Computed values

Q: What does PET-OMat-S+D3(BJ) (machine-learned potential) give for Te_Se (site 2 of 3) in SnSSe (P3m1) (1 in 12)?
A: The energy of substitution is 0.60 eV.

Task: estimate the PET-MAD-S 1.6 (machine-learned potential) result for As_Si in LaRuSi (P4/nmm) (1 in 8).
Answer: energy of substitution -0.35 eV

Task: estimate the r²SCAN+SOC result for Zr_Y in YAl2 (Fd-3m) (1 in 8).
Answer: energy of substitution 0.21 eV

Q: What does PET-OMat-S (machine-learned potential) give for Au substituting for Mg in K2NiF4-type Rb2MgF4 (I4/mmm) (1 in 5)?
A: The energy of substitution is 8.51 eV.

Q: What does MACE-MPA-0 (machine-learned potential) give for Ge_N in AcN (P63mc) (1 in 24)?
A: The energy of substitution is 2.37 eV.

Q: What does PBE give for Sb substituting for Ge (next to 1 Ge and 3 Si) in SiGe (Cm) (under -1% of biaxial strain in the (10-10) plane ({211} on the underlying cubic axes), 1 in 27) (remark: doubtful: it includes the strain energy of another functional's geometry)?
A: The energy of substitution is 1.01 eV.

Q: What does PBE+D3 give for Te substituting for Br (next to 3 Pb) in Pb2SnBr2I4 (P3m1) (1 in 8) (remark: doubtful: it includes the strain energy of another functional's geometry)?
A: The energy of substitution is 2.33 eV.

Q: What does SevenNet-0 (machine-learned potential) give for Ge_As in Hg2AsI (R3m) (1 in 7)?
A: The energy of substitution is 0.40 eV.

Task: estimate the PET-OMat-S (machine-learned potential) result for Au_Ni in PdNi (P-6m2) (1 in 18).
Answer: energy of substitution -0.11 eV

Task: estimate the PET-OMat-S (machine-learned potential) result for Al_Pt in PtHg2GaPb2 (R-3m) (1 in 4).
Answer: energy of substitution 0.94 eV

Task: estimate the PBE+D3(BJ) result for Te_I in wurtzite CuI (1 in 18) (remark: doubtful: it includes the strain energy of another functional's geometry).
Answer: energy of substitution 0.89 eV

Task: estimate the PBE+D3(BJ) result for Cl_S in Cd2SSe (P-4m2) (under +3% of biaxial strain in the (001) plane, 1 in 8) (remark: doubtful: it includes the strain energy of another functional's geometry).
Answer: energy of substitution 0.31 eV

Task: estimate the PBEsol result for Ga_Ge (site 1 of 3) in Ge3Si3N8 (Cc) (1 in 6).
Answer: energy of substitution 0.96 eV

Task: estimate the PBE result for Bi_Ge (next to 4 Si) in SnSi2Ge3 (P3m1) (1 in 12).
Answer: energy of substitution 1.12 eV

Q: What does SevenNet-l3i5 (machine-learned potential) give for S_O in Föppl-structure LiO (1 in 16)?
A: The energy of substitution is 1.43 eV.

Task: estimate the rev-vdW-DF2 result for Al_Mg in cubic Mg2Si (1 in 32) (remark: doubtful: it includes the strain energy of another functional's geometry).
Answer: energy of substitution 0.84 eV

Task: estimate the LDA result for Cu_Al in L12 TaAl3 (1 in 24) (remark: doubtful: it includes the strain energy of another functional's geometry).
Answer: energy of substitution -0.45 eV

Task: estimate the PET-OMAD-S (machine-learned potential) result for Zn_As in Ru4AsP (P4mm) (1 in 4).
Answer: energy of substitution 1.28 eV

Q: What does PBE give for I substituting for Se in Cd2SeTe (P-4m2) (1 in 8)?
A: The energy of substitution is 0.63 eV.

Q: What does PBE+D3(BJ) give for S substituting for Se (site 4 of 4) in HfZrSe4 (P-3m1) (1 in 24)?
A: The energy of substitution is -0.52 eV.

Q: What does rev-vdW-DF2 give for Pb_Sb (site 1 of 2) in GeSb2S4 (R3m) (1 in 8)?
A: The energy of substitution is -0.48 eV.

Q: What does PET-MAD-S 1.6 (machine-learned potential) give for Al_Ga (6-fold site) in InGaSb2 (Cm) (1 in 8)?
A: The energy of substitution is 0.08 eV.

Q: What does PBE give for O_N (next to 4 In and 2 Sc) in Sc2InN3 (I4/mmm) (1 in 15)?
A: The energy of substitution is -2.54 eV.

Q: What does PBE+D3(BJ) give for Pd_Li in LiOH (P4/nmm) (under -1% of biaxial strain in the (001) plane, 1 in 8)?
A: The energy of substitution is 5.19 eV.